First-principles data

We ran RPBE on C at a vacancy of Ni near Ni on Si's site in nickel disilicide (NiSi$_2$) (Fm$\bar{3}$m) (remark: not checked against measurements; the real crystal may never be dilute in its defects; may not be converged with the cell's size; may depend on the cell's size) and found that its formation energy relative to that of C on Si's site is -0.93 eV.